{"compound": "C14 Co2Mg", "space_group": "P6_3/mmc, #194", "method": "r²SCAN", "DOS at the Fermi level [per eV per atom]": 0.78}